Computed values

| crystal | symmetry | system | method | remark | result |
|---|---|---|---|---|---|
| monoclinic YAl₃N₄ | Cm | carbon substituting for nitrogen, site 2a at 0.57 0 0.27 | r2SCAN with HSE06 band edges | - | zero-phonon transition energy for hole capture by the q = -1 defect 2.26 eV; dFC (hole capture, initial charge state -1) 0.56 eV; mean phonon energy of the q → q + 1 hole-capture transition with q = -1 67 meV; lower-bound Huang-Rhys factor for capture of a hole by the defect with charge -1 8.4; classical activation barrier to radiationless hole capture at a centre of charge -1 1.28 eV; PL band maximum ħω_max for radiative capture of a VBM hole in charge state -1 1.70 eV |
| monoclinic Ga₄SnS₇ | Pc | nitrogen substituting for sulfur, site 2a at 0.22 0.24 0.93 | r2SCAN with HSE06 band edges | further charges may be stable | ZPL position for electron capture by a center of charge 0 2.47 eV; structural relaxation energy after a defect of charge 0 captures an electron 0.61 eV; mean phonon energy ħω for electron capture at q = 0 34 meV; Huang–Rhys factor (lower bound) for electron capture in the 0 charge state 18.1; classical CC-diagram barrier to nonradiative electron trapping by a defect of charge 0 1.41 eV; peak photon energy emitted if electron capture by the 0 charge state is radiative 1.86 eV |
| SrGa2Ge2O8 | P21/c | Mg on Ga's site, site 4e at 0.43 0.08 0.73 | r2SCAN with HSE06 band edges | - | ZPL position for electron capture by a center of charge 0 3.13 eV; structural relaxation energy after a defect of charge 0 captures an electron 1.29 eV; mean phonon energy ħω for electron capture at q = 0 59 meV; Huang–Rhys factor (lower bound) for electron capture in the 0 charge state 21.8; classical CC-diagram barrier to nonradiative electron trapping by a defect of charge 0 0.65 eV; peak photon energy emitted if electron capture by the 0 charge state is radiative 1.84 eV |
| rhombohedral YAuS₂ | R3̄m | yttrium self-interstitial | r2SCAN+rVV10 with HSE06 band edges | further charges may be stable | ZPL position for electron capture by a center of charge +3 1.81 eV; structural relaxation energy after a defect of charge +3 captures an electron 0.56 eV; peak photon energy emitted if electron capture by the +3 charge state is radiative 1.25 eV; 300 K emission peak width (FWHM) for capture of a CBM electron by the +3 charge state 0.40 eV |
| tetragonal Li₄UO₅ | I4/m | cobalt substituting for uranium | r2SCAN with HSE06 band edges | further charges may be stable | ZPL position for electron capture by a center of charge -1 2.14 eV; structural relaxation energy after a defect of charge -1 captures an electron 0.90 eV; mean phonon energy ħω for electron capture at q = -1 66 meV; Huang–Rhys factor (lower bound) for electron capture in the -1 charge state 13.6; classical CC-diagram barrier to nonradiative electron trapping by a defect of charge -1 0.42 eV; peak photon energy emitted if electron capture by the -1 charge state is radiative 1.24 eV |
| La4Si2O7Se3 | I41/amd | La vacancy, site 16h at 0 0.01 0.33 | r2SCAN with HSE06 band edges | further charges may be stable | ZPL position for electron capture by a center of charge -2 2.28 eV; structural relaxation energy after a defect of charge -2 captures an electron 0.59 eV; mean phonon energy ħω for electron capture at q = -2 27 meV; Huang–Rhys factor (lower bound) for electron capture in the -2 charge state 21.9; classical CC-diagram barrier to nonradiative electron trapping by a defect of charge -2 1.22 eV; peak photon energy emitted if electron capture by the -2 charge state is radiative 1.69 eV |
| AgI3O8 | Pnc2 | Ag vacancy, site 2a at 0 0 0 | r2SCAN with HSE06 band edges | further charges may be stable | ZPL position for electron capture by a center of charge 0 2.79 eV; structural relaxation energy after a defect of charge 0 captures an electron 0.66 eV; mean phonon energy ħω for electron capture at q = 0 48 meV; classical CC-diagram barrier to nonradiative electron trapping by a defect of charge 0 1.73 eV; peak photon energy emitted if electron capture by the 0 charge state is radiative 2.13 eV; 300 K emission peak width (FWHM) for capture of a CBM electron by the 0 charge state 0.49 eV |
| cubic Y₂(CO₃)₃ | I2₁3 | chlorine substituting for oxygen, site 12b at 0.48 0 0.25 | r2SCAN with HSE06 band edges | further charges may be stable | zero-phonon transition energy for hole capture by the q = 0 defect 4.21 eV; dFC (hole capture, initial charge state 0) 2.72 eV; mean phonon energy of the q → q + 1 hole-capture transition with q = 0 73 meV; lower-bound Huang-Rhys factor for capture of a hole by the defect with charge 0 37.5; classical activation barrier to radiationless hole capture at a centre of charge 0 0.20 eV; PL band maximum ħω_max for radiative capture of a VBM hole in charge state 0 1.49 eV |
| Ca3AsCl3 | Pm-3m | C on As's site | r2SCAN+rVV10 with HSE06 band edges | - | ZPL position for electron capture by a center of charge 0 1.61 eV; structural relaxation energy after a defect of charge 0 captures an electron 0.66 eV; mean phonon energy ħω for electron capture at q = 0 30 meV; Huang–Rhys factor (lower bound) for electron capture in the 0 charge state 22.2; classical CC-diagram barrier to nonradiative electron trapping by a defect of charge 0 0.34 eV; peak photon energy emitted if electron capture by the 0 charge state is radiative 0.95 eV |
| hexagonal ZnO | P6₃mc | nitrogen substituting for oxygen, site 2b at 1/3 2/3 0.96 | r2SCAN with HSE06 band edges | further charges may be stable | zero-phonon transition energy for hole capture by the q = -1 defect 1.65 eV; dFC (hole capture, initial charge state -1) 0.40 eV; mean phonon energy of the q → q + 1 hole-capture transition with q = -1 52 meV; lower-bound Huang-Rhys factor for capture of a hole by the defect with charge -1 7.7; classical activation barrier to radiationless hole capture at a centre of charge -1 0.98 eV; PL band maximum ħω_max for radiative capture of a VBM hole in charge state -1 1.25 eV |
| ZnAlON | Pmc21 | O vacancy | r2SCAN with HSE06 band edges | further charges may be stable | ZPL position for electron capture by a center of charge +1 1.99 eV; structural relaxation energy after a defect of charge +1 captures an electron 0.93 eV; mean phonon energy ħω for electron capture at q = +1 44 meV; Huang–Rhys factor (lower bound) for electron capture in the +1 charge state 21.1; classical CC-diagram barrier to nonradiative electron trapping by a defect of charge +1 0.31 eV; peak photon energy emitted if electron capture by the +1 charge state is radiative 1.07 eV |
| BaSr2O3 | Immm | Sr vacancy | r2SCAN with HSE06 band edges | further charges may be stable | ZPL position for electron capture by a center of charge -1 3.04 eV; structural relaxation energy after a defect of charge -1 captures an electron 0.79 eV; mean phonon energy ħω for electron capture at q = -1 36 meV; Huang–Rhys factor (lower bound) for electron capture in the -1 charge state 21.9; classical CC-diagram barrier to nonradiative electron trapping by a defect of charge -1 1.59 eV; peak photon energy emitted if electron capture by the -1 charge state is radiative 2.24 eV |